BPd₅ (P2₁/c, No. 14), (010) slab by r²SCAN => work function 5.01 eV
chalcopyrite BeGeP₂ by r²SCAN => incompressibility 91 GPa
Cd₂HgSr (Cmcm, No. 63) by r²SCAN => magnetic moment per atom 0.00 μB per atom
ordered K₀.₅Na₀.₅BiTi₂O₆ (R3, No. 146) by r²SCAN => mean atomic volume 12.0 Å^3/atom
Al₈CoY₂ (P4/mmm, No. 123) by r²SCAN => mass density 3.84 g cm⁻³, ΔE vs. competing phases 19 meV/atom, cohesive energy 4.24 eV per atom, D(E_F) 0.29 per eV per atom
Ag₂HgS₄Si (I-42m, No. 121) by r²SCAN => enthalpy of formation -0.42 eV per atom
GdIn (P4/mmm, No. 123), (110) slab by r²SCAN (remark: on (110), with the saddle 0.26 eV below the gas) => H₂O dissociation barrier starting from the gas-phase molecule at the r2SCAN level 0.00 eV
ErSeBr (Pmmn) by optB86b-vdW => mean atomic volume 29.8 Å^3/atom